Computed values

Formula & Space group & System & Theory & Remark & Isotropic ²⁹Si hyperfine coupling a [MHz] & Axial ²⁹Si hyperfine coupling b (A∥ = a + 2b) [MHz] \\
\hline
Si & - & substitutional Te adjacent to O in an interstitial position, charge +1, spin 1/2, about Cs symmetry, nucleus: Si with 3 Si at 2.33 to 2.34 Å and 1 Te at 2.58 Å, 4.44 Å from the atom with the most spin & DFT-HSE06 & probably depends on the cell's size; the isotropic part lacks core polarization & -7.79 & -7.13 \\
4H-SiC & P63mc, no. 186 & B atom occupying a C lattice site adjacent to a P atom occupying a C lattice site, 4H polytype, charge +1, spin 1/2, on the quasi-cubic site of C and the quasi-cubic site of C, about C1 symmetry, nucleus: Si with 3 C at 1.88 to 1.89 Å and 1 B at 1.94 Å, 1.94 Å from the atom with the most spin, mean of 2 alike & r2SCAN on HSE06 geometries & the isotropic part lacks core polarization & 18.4 & 0.48 \\